DFT results

Formula, Case, Method, Remark, Result
clean amorphous HfO2, "reaction Ru(tmm)(CO)3 → Ru(tmm)(CO)2* + CO (Ru(tmm)(CO)3 = tricarbonyl(trimethylenemethane)ruthenium) at a full inhibitor layer of butanethiol (bound by BuSH → C4H9S* + H*; 0.8 per nm²), surface cell area 1.19 nm², p = 10 Pa", transition-state theory on optB88-vdW//r²SCAN+rVV10, "not checked against measurements; from a constrained structure, not a true saddle; one patch of a glass that a learned potential made; with estimated vibrations", "log k (base 10, k in s⁻¹) for the surface reaction from the adsorbed state at 250 °C -7.8"
clean TiN(100), "tricarbonyl(trimethylenemethane)ruthenium adsorbed on a full inhibitor layer of p-toluidine (bound by toluidine → C7H8N* + ½ H2; 5.6 per nm²), less one molecule per cell,, surface cell area 1.78 nm²", optB88-vdW//r²SCAN+rVV10, not checked against measurements; its electronic state is in doubt, "molecular E_ads, negative for exothermic adsorption -0.62 eV"